Within PET-OMat-S+D3(BJ) (machine-learned potential), Ga8Te4SeS3 (space group P3m1) (remark: doubtful: the cell and its end members may not have kept one structure) is found to have a Ga2TeSe–Ga2TeS mixing energy (P-6m2 endmembers as reference) of 1.592 meV atom⁻¹.